Task: estimate the rev-vdW-DF2 result for a neutral interstitial Cu atom in Al2NP (P-4m2, #115) (supercell of 32 atoms).
Answer: density of states within about 0.4 eV of the Fermi level 0.075 states/eV per atom